First-principles data

Sb_{Ta} in LiNbO3-type LiTaO₃ (1 out of 14) was studied in DFT (r2SCAN), where its substitution energy equals 5.55 eV. V_{Al} (q = 0) (site 4 of 4) in Ni₃Al₈ in C2/m, monoclinic (supercell size: 33 atoms) was studied in hybrid DFT (HSE06), where its density of states within about 0.4 eV of the Fermi level equals 0.371 states/eV per atom. Ge_{Ga} (next to 4 As) in In₂Ga₂As₃Sb in Pmm2, orthorhombic (1 out of 8) was studied in DFT-PBEsol (remark: doubtful: the k-mesh, or the interpolation on it, may be too coarse), where its substitution energy equals 0.86 eV. Within DFT (r2SCAN), Ta₂WMn in Pmma, orthorhombic is found to have a volume of 15.6 Å³/atom. V_{Cu} (q = 0) (4-fold site) in Cu₅ZnO₈ in F-43m, cubic (28-atom cell, chemical potentials of the pure elements) was studied in MACE-MPA-0 (machine-learned potential), where its formation energy equals 2.53 eV. The (100) surface of K₃VO₄ in I-42m, tetragonal (11.1 Å thick) was studied in r2SCAN+rVV10, where its ionization potential equals 4.75 eV. Within HSEsol, the (110) surface of Zr5Zn in P4/mmm (6.7 Å film) is found to have a density of states within about 0.2 eV of the Fermi level of 1.143 states/eV per atom. SnGeAs₄Te₈ in C2/m, monoclinic was studied in BEEF-vdW, where its volume equals 30.4 Å³/atom. Within DFT (LDA), Au substituting for Pt (next to 8 Pt and 4 Sc) in ScPt5Pd2 in C2/m (1 in 20) is found to have a density of states within about 0.4 eV of the Fermi level of 0.945 states/eV per atom. KHS in Cmcm, orthorhombic was studied in hybrid DFT (HSE06), where its calculated smallest direct gap equals 4.280 eV. Within DFT-PBEsol, a (101) slab of VPd₃Cu₂ (thickness ≈ 13 Å, indexed as {301} in the underlying tetragonal cell, Zn substituted for the outermost Cu) is found to have a work function of 4.43 eV. Within DFT (r2SCAN), the (110) surface of HfZrMoZn in F-43m, cubic (9.3 Å thick) is found to have a density of states within about 0.2 eV of the Fermi level of 0.850 states/eV per atom.